Computed values

Crystal & Symmetry & Method & Result \\
\hline
Zr$_{15}$N$_{16}$ & P$\bar{1}$ & DFT-r2SCAN & compression modulus 247 GPa \\
CoIn$_3$Al$_8$Sb$_{12}$ (1$\bar{1}$0) surface & P1 & r2SCAN+rVV10 & surface formation energy 0.82 J m-2 \\